* tetragonal AlZrN₂ in P4/mmm: DFT-r2SCAN G 138 GPa, modulus of elasticity 346 GPa
* Bi₁₂ZrO₂₀ sillenite: DFT-r2SCAN G 32.5 GPa, modulus of elasticity 82 GPa
* Ba3SiI2 in Fddd: r2SCAN+rVV10 G 13 GPa, modulus of elasticity 32 GPa
* Sc2Fe3Ga4 in Fmmm: DFT-r2SCAN G 46 GPa, modulus of elasticity 121 GPa